DFT results

## O dangling bond (backed by one Si) near the interface of SiO2 on Si0.75Ge0.25(001) strained to Si, 5.3 Å into the amorphous SiO2 from interface 1, total charge 0, reaction: O-H + H′2 → O-H′ + HH′
r2SCAN + harmonic transition-state theory results
remark: one path at one site in one model; the products have a lower arrangement; only H's modes are counted; no tunnelling; the same calculation in HSE06 missed its lab check
ratio of reverse rate constants for H and D, kr(H)/kr(D), at 125 °C: 2.9
ratio of reverse rate constants for H and D, kr(H)/kr(D), at 400 °C: 2.5

## Si dangling-bond trap with three C back-bonds near the nitridated SiO2/4H-SiC interface on the polar faces, 0.7 Å into the 4H-SiC from interface 1, the Si face, (0001), of 4H-SiC against nitrided SiO2, total charge 0, reaction: Si• + HF → Si-F + H
r2SCAN + harmonic transition-state theory results
remark: one path at one site in one model; the products have a lower arrangement; only H's modes are counted; no tunnelling; not checked against measurements
ratio of reverse rate constants for H and D, kr(H)/kr(D), at 125 °C: 1.2
ratio of reverse rate constants for H and D, kr(H)/kr(D), at 400 °C: 1.3

## missing O atom near the interface of amorphous Al2O3 with amorphous InGa3Zn2O8, 6.7 Å into the amorphous InGa3Zn2O8 from interface 2, total charge +2, reaction: H in the O vacancy + H on a nearby anion → the vacancy + H2
r2SCAN + harmonic transition-state theory results
remark: one path at one site in one model; only H's modes are counted; no tunnelling; not checked against measurements
ratio of reverse rate constants for H and D, kr(H)/kr(D), at 125 °C: 2.1
ratio of reverse rate constants for H and D, kr(H)/kr(D), at 400 °C: 2.0

## missing O atom near the interface of amorphous Al2O3 with amorphous InGaZn4O7, 6.7 Å into the amorphous InGaZn4O7 from interface 2, total charge +1, reaction: H in the O vacancy → the vacancy + H on a nearby anion
r2SCAN + harmonic transition-state theory results
remark: one path at one site in one model; the products have a lower arrangement; only H's modes are counted; no tunnelling; not checked against measurements
ratio of reverse rate constants for H and D, kr(H)/kr(D), at 125 °C: 5.0
ratio of reverse rate constants for H and D, kr(H)/kr(D), at 400 °C: 2.6

## As dangling bond, one As, one Ga and one In backbond, near the Al2O3/In0.5Ga0.5As(001) interface with As-terminated In0.5Ga0.5As, 1.4 Å into the In0.5Ga0.5As from interface 2, the lower As-terminated (001) face of In0.5Ga0.5As against Al2O3, total charge +1, reaction: As-H + H in a bond of the channel → bare As + H2
r2SCAN + harmonic transition-state theory results
remark: one path at one site in one model; the bonds that change differ from those named; more than one step, with one saddle converged; the products have a lower arrangement; only H's modes are counted, with one too many at the saddle; no tunnelling; not checked against measurements
ratio of reverse rate constants for H and D, kr(H)/kr(D), at 125 °C: 1.8
ratio of reverse rate constants for H and D, kr(H)/kr(D), at 400 °C: 1.4

## missing O atom near the interface of amorphous HfO2 with amorphous SiO2, 1.5 Å into the amorphous SiO2 from interface 1, total charge +2, reaction: H in the O vacancy + H on a nearby anion → the vacancy + H2
r2SCAN + harmonic transition-state theory results
remark: one path at one site in one model; more than one step, with one saddle converged; only H's modes are counted; no tunnelling; not checked against measurements
ratio of reverse rate constants for H and D, kr(H)/kr(D), at 125 °C: 1.2
ratio of reverse rate constants for H and D, kr(H)/kr(D), at 400 °C: 1.5

## O_3≡Si• defect near the SiO2/Si(001) interface (model 3), 3.6 Å into the amorphous SiO2 from interface 2, total charge 0, reaction: Si• + NH3 → Si-NH2 + H
r2SCAN + harmonic transition-state theory results
remark: one path at one site in one model; the bonds that change differ from those named; the products have a lower arrangement; only H's modes are counted; no tunnelling; not checked against measurements
ratio of reverse rate constants for H and D, kr(H)/kr(D), at 125 °C: 1.3
ratio of reverse rate constants for H and D, kr(H)/kr(D), at 400 °C: 1.4

## missing O atom near the interface of amorphous HfO2 with amorphous In2O3, 2.4 Å into the amorphous In2O3 from interface 1, total charge 0, reaction: the O vacancy + H2 → 2 H on its cations
r2SCAN + harmonic transition-state theory results
remark: one path at one site in one model; a route with other bond changes is lower; may include a change elsewhere in the stack; only H's modes are counted; no tunnelling; not checked against measurements
ratio of reverse rate constants for H and D, kr(H)/kr(D), at 125 °C: 1.9
ratio of reverse rate constants for H and D, kr(H)/kr(D), at 400 °C: 1.6

## N dangling bond with three Ga back bonds close to the interface of Al2O3 on (0001) GaN, 1.1 Å into the GaN from interface 2, the N face, (000-1), of GaN against Al2O3, total charge +1, reaction: among the atoms of N-H + H on an anion, a step that breaks N-H and O-H and forms N-H, Al-O and O-H
r2SCAN + harmonic transition-state theory results
remark: one path at one site in one model; a more direct path may be much lower; only H's modes are counted; no tunnelling; not checked against measurements
ratio of reverse rate constants for H and D, kr(H)/kr(D), at 125 °C: 4.5
ratio of reverse rate constants for H and D, kr(H)/kr(D), at 400 °C: 2.6

## missing O atom near the interface of amorphous Al2O3 with amorphous InGaZnO4, 0.6 Å into the amorphous Al2O3 from interface 1, total charge 0, reaction: the O vacancy + H2 → 2 H on its cations
r2SCAN + harmonic transition-state theory results
remark: one path at one site in one model; may include a change elsewhere in the stack; its electrons have left the vacancy; only H's modes are counted, with one too many at the saddle; no tunnelling; not checked against measurements
ratio of reverse rate constants for H and D, kr(H)/kr(D), at 125 °C: 1.6
ratio of reverse rate constants for H and D, kr(H)/kr(D), at 400 °C: 1.2

## dangling orbital on indium coordinated by two P and one O in the vicinity of the interface that Al2O3 forms with the In-terminated (001) surface of InP, 0.4 Å into the InP from interface 2, the lower cation-terminated (001) face of InP against Al2O3, total charge 0, reaction: In-H → bare In + H in a nearby bond
r2SCAN + harmonic transition-state theory results
remark: one path at one site in one model; the bonds that change differ from those named; the products have a lower arrangement; only H's modes are counted; no tunnelling; not checked against measurements
ratio of reverse rate constants for H and D, kr(H)/kr(D), at 125 °C: 2.4
ratio of reverse rate constants for H and D, kr(H)/kr(D), at 400 °C: 1.8

## N vacancy close to the Si3N4/GaN interface for the two polar orientations of GaN, 0.8 Å into the GaN from interface 2, the N face, (000-1), of GaN against Si3N4, total charge +1, reaction: the N vacancy + H2 → 2 H on its cations
r2SCAN + harmonic transition-state theory results
remark: one path at one site in one model; the H2 is bound to the site; only H's modes are counted, with one too many at the saddle; no tunnelling; not checked against measurements
ratio of reverse rate constants for H and D, kr(H)/kr(D), at 125 °C: 1.3
ratio of reverse rate constants for H and D, kr(H)/kr(D), at 400 °C: 1.1

## oxygen vacancy near the Al2O3/Al0.25Ga0.75N(0001) interface, 1.1 Å into the amorphous Al2O3 from interface 2, the N face, (000-1), of Al0.25Ga0.75N against Al2O3, total charge +1, reaction: H in the O vacancy → the vacancy + H on a nearby anion
r2SCAN + harmonic transition-state theory results
remark: one path at one site in one model; the products have a lower arrangement; only H's modes are counted; no tunnelling; not checked against measurements
ratio of reverse rate constants for H and D, kr(H)/kr(D), at 125 °C: 4.7
ratio of reverse rate constants for H and D, kr(H)/kr(D), at 400 °C: 2.6

## normal near-interfacial Ge-Ge bond in a nitrided-GeO2-on-Ge structure ((001) orientation), 1.1 Å into the Ge from interface 2, total charge +1, reaction: Ge-H-Ge → Ge-Ge + H on a nearby anion
r2SCAN + harmonic transition-state theory results
remark: one path at one site in one model; the products have a lower arrangement; only H's modes are counted; no tunnelling; not checked against measurements
ratio of reverse rate constants for H and D, kr(H)/kr(D), at 125 °C: 3.5
ratio of reverse rate constants for H and D, kr(H)/kr(D), at 400 °C: 2.2

## host O atom near the interface of a-Al2O3 on a-In3GaZn2O8, 2.3 Å into the amorphous In3GaZn2O8 from interface 1, total charge +1, reaction: O-H → H on another O, sought towards the channel's middle
r2SCAN + harmonic transition-state theory results
remark: one path at one site in one model; only H's modes are counted, with one too many at the saddle; no tunnelling; not checked against measurements
ratio of reverse rate constants for H and D, kr(H)/kr(D), at 125 °C: 1.6
ratio of reverse rate constants for H and D, kr(H)/kr(D), at 400 °C: 1.4

## host O atom near the interface of a-SiO2 on a-InGaZnO4, 6.4 Å into the amorphous InGaZnO4 from interface 1, total charge +1, reaction: O-H → H on another O, sought towards the channel's middle
r2SCAN + harmonic transition-state theory results
remark: one path at one site in one model; only H's modes are counted; no tunnelling; not checked against measurements
ratio of reverse rate constants for H and D, kr(H)/kr(D), at 125 °C: 3.8
ratio of reverse rate constants for H and D, kr(H)/kr(D), at 400 °C: 2.4

## regular Si–O bond near the interface between amorphous SiO2 and amorphous ZrO2 on top of it, 1.4 Å into the amorphous SiO2 from interface 1, total charge 0, reaction: Si-O + H2 → Si-H + H-O
r2SCAN + harmonic transition-state theory results
remark: one path at one site in one model; the products have a lower arrangement; only H's modes are counted; no tunnelling; not checked against measurements
ratio of reverse rate constants for H and D, kr(H)/kr(D), at 125 °C: 3.3
ratio of reverse rate constants for H and D, kr(H)/kr(D), at 400 °C: 2.1

## missing O atom near the interface of amorphous HfO2 with amorphous InGaZnO4, 0.7 Å into the amorphous HfO2 from interface 2, total charge +2, reaction: H in the O vacancy + H on a nearby anion → the vacancy + H2
r2SCAN + harmonic transition-state theory results
remark: one path at one site in one model; only H's modes are counted; no tunnelling; not checked against measurements
ratio of reverse rate constants for H and D, kr(H)/kr(D), at 125 °C: 2.5
ratio of reverse rate constants for H and D, kr(H)/kr(D), at 400 °C: 2.1

## near-interface trivalent silicon (two N back bonds, one O back bond), Si4O5N2 on Si(001), 1.9 Å into the amorphous Si4O5N2 from interface 1, total charge +1, reaction: Si-H + H on an anion → bare Si + H2
r2SCAN + harmonic transition-state theory results
remark: one path at one site in one model; the bonds that change differ from those named; only H's modes are counted; no tunnelling; not checked against measurements
ratio of reverse rate constants for H and D, kr(H)/kr(D), at 125 °C: 2.0
ratio of reverse rate constants for H and D, kr(H)/kr(D), at 400 °C: 2.0

## threefold-coordinated C atom with one dangling bond and three Si neighbours, near the interface between Al2O3 and 4H-SiC(0001), 0.9 Å into the 4H-SiC from interface 2, the C face, (000-1), of 4H-SiC against Al2O3, total charge +1, reaction: among the atoms of C-H + H in a bond of the channel, a step that breaks C-Si, C-H and Al-H and forms C-H and C-Al
r2SCAN + harmonic transition-state theory results
remark: one path at one site in one model; a more direct path may be much lower; the products have a lower arrangement; only H's modes are counted; no tunnelling; the same calculation in HSE06 missed its lab check
ratio of reverse rate constants for H and D, kr(H)/kr(D), at 125 °C: 3.2
ratio of reverse rate constants for H and D, kr(H)/kr(D), at 400 °C: 2.1

## threefold-coordinated Si atom bonded to two Ge and one O close to the interface between a HfO2/SiO2 bilayer and Si0.75Ge0.25(001) epitaxially strained to Si, 0.4 Å into the Si0.75Ge0.25 from interface 4, the lower (001) face of Si0.75Ge0.25 against SiO2, total charge 0, reaction: Si-H + HF → Si-F + H2
r2SCAN + harmonic transition-state theory results
remark: one path at one site in one model; the products have a lower arrangement; only H's modes are counted; no tunnelling; not checked against measurements
ratio of reverse rate constants for H and D, kr(H)/kr(D), at 125 °C: 1.9
ratio of reverse rate constants for H and D, kr(H)/kr(D), at 400 °C: 1.9

## V_N defect in the interface region of Si2N2O on Si(001), 1.4 Å into the amorphous Si2N2O from interface 1, total charge +2, reaction: H in the N vacancy → the vacancy + H on a nearby anion
r2SCAN + harmonic transition-state theory results
remark: one path at one site in one model; the products have a lower arrangement; only H's modes are counted; no tunnelling; not checked against measurements
ratio of reverse rate constants for H and D, kr(H)/kr(D), at 125 °C: 4.6
ratio of reverse rate constants for H and D, kr(H)/kr(D), at 400 °C: 2.5

## a regular In-O bond near the interface of amorphous Al2O3 on bixbyite In2O3(001), 0.6 Å into the bixbyite In2O3 from interface 2, total charge 0, reaction: In-O + H2O → In-OH + H-O
r2SCAN + harmonic transition-state theory results
remark: one path at one site in one model; only H's modes are counted, with one too many at the saddle; no tunnelling; not checked against measurements
ratio of reverse rate constants for H and D, kr(H)/kr(D), at 125 °C: 2.7
ratio of reverse rate constants for H and D, kr(H)/kr(D), at 400 °C: 1.7

## an O vacancy near the interface of amorphous HfO2 on amorphous Al2O3, 0.9 Å into the amorphous Al2O3 from interface 1, total charge 0, reaction: the O vacancy + H2 → 2 H on its cations
r2SCAN + harmonic transition-state theory results
remark: one path at one site in one model; the products have a lower arrangement; only H's modes are counted; no tunnelling; not checked against measurements
ratio of reverse rate constants for H and D, kr(H)/kr(D), at 125 °C: 1.9
ratio of reverse rate constants for H and D, kr(H)/kr(D), at 400 °C: 1.6

## missing O atom near the interface of amorphous HfO2 with amorphous InGa3Zn2O8, 0.1 Å into the amorphous HfO2 from interface 2, total charge +2, reaction: H in the O vacancy + H on a nearby anion → the vacancy + H2
r2SCAN + harmonic transition-state theory results
remark: one path at one site in one model; only H's modes are counted; no tunnelling; not checked against measurements
ratio of reverse rate constants for H and D, kr(H)/kr(D), at 125 °C: 2.4
ratio of reverse rate constants for H and D, kr(H)/kr(D), at 400 °C: 2.1

## missing O atom near the interface of amorphous HfO2 with amorphous In3GaZn2O8, 1.2 Å into the amorphous HfO2 from interface 2, total charge +1, reaction: H in the O vacancy → the vacancy + H on a nearby anion
r2SCAN + harmonic transition-state theory results
remark: one path at one site in one model; the products have a lower arrangement; only H's modes are counted; no tunnelling; not checked against measurements
ratio of reverse rate constants for H and D, kr(H)/kr(D), at 125 °C: 3.8
ratio of reverse rate constants for H and D, kr(H)/kr(D), at 400 °C: 2.3

## V_O defect in the interface region of Al2O3 on Ge(001), 0.4 Å into the amorphous Al2O3 from interface 1, the upper (001) face of Ge against Al2O3, total charge +1, reaction: H in the O vacancy → the vacancy + H on a nearby anion
r2SCAN + harmonic transition-state theory results
remark: one path at one site in one model; an end point may not be fully relaxed; may include a change elsewhere in the stack; the products have a lower arrangement; only H's modes are counted, with one too many at the saddle; no tunnelling; not checked against measurements
ratio of reverse rate constants for H and D, kr(H)/kr(D), at 125 °C: 1.1
ratio of reverse rate constants for H and D, kr(H)/kr(D), at 400 °C: 1.1

## host O atom near the interface of a-HfO2 on a-InGaZn4O7, 3.1 Å into the amorphous HfO2 from interface 2, total charge +1, reaction: O-H → H on another O, sought towards the channel's middle
r2SCAN + harmonic transition-state theory results
remark: one path at one site in one model; the products have a lower arrangement; only H's modes are counted, with one too many at the saddle; no tunnelling; not checked against measurements
ratio of reverse rate constants for H and D, kr(H)/kr(D), at 125 °C: 2.3
ratio of reverse rate constants for H and D, kr(H)/kr(D), at 400 °C: 1.5

## near-interfacial O vacancy in the am-Al2O3/ZnO(11-20) heterostructure, 5.3 Å into the amorphous Al2O3 from interface 1, total charge +1, reaction: H in the O vacancy → the vacancy + H on a nearby anion
r2SCAN + harmonic transition-state theory results
remark: one path at one site in one model; the products have a lower arrangement; only H's modes are counted; no tunnelling; not checked against measurements
ratio of reverse rate constants for H and D, kr(H)/kr(D), at 125 °C: 3.4
ratio of reverse rate constants for H and D, kr(H)/kr(D), at 400 °C: 2.2

## Si dangling bond (Si₂Ge back-bonds) near the interface of HfO2/SiO2 with Si0.5Ge0.5(001) strained to the Si lattice, 0.6 Å into the Si0.5Ge0.5 from interface 4, the lower (001) face of Si0.5Ge0.5 against SiO2, total charge 0, reaction: Si• + H2 → Si-H + H
r2SCAN + harmonic transition-state theory results
remark: one path at one site in one model; the released atom ends up bonded, not free; the products have a lower arrangement; only H's modes are counted; no tunnelling; the same calculation in HSE06 missed its lab check
ratio of reverse rate constants for H and D, kr(H)/kr(D), at 125 °C: 3.3
ratio of reverse rate constants for H and D, kr(H)/kr(D), at 400 °C: 2.0

## V_O near the interface of orthorhombic Hf0.5Zr0.5O2 with its (100) face on amorphous SiO2, 5.0 Å into the amorphous SiO2 from interface 1, total charge 0, reaction: Si-Si + H2O → Si-OH + H-Si
r2SCAN + harmonic transition-state theory results
remark: one path at one site in one model; may include a change elsewhere in the stack; the products have a lower arrangement; only H's modes are counted, with one too many at the saddle; no tunnelling; not checked against measurements
ratio of reverse rate constants for H and D, kr(H)/kr(D), at 125 °C: 0.9
ratio of reverse rate constants for H and D, kr(H)/kr(D), at 400 °C: 0.9

## near-interface Si dangling bond backed by three Si, Al2O3 on Si(001), 0.9 Å into the Si from interface 1, the upper (001) face of Si against Al2O3, total charge 0, reaction: Si-H → bare Si + H in a nearby bond
r2SCAN + harmonic transition-state theory results
remark: one path at one site in one model; the products have a lower arrangement; only H's modes are counted; no tunnelling; the same calculation in HSE06 missed its lab check
ratio of reverse rate constants for H and D, kr(H)/kr(D), at 125 °C: 2.1
ratio of reverse rate constants for H and D, kr(H)/kr(D), at 400 °C: 1.7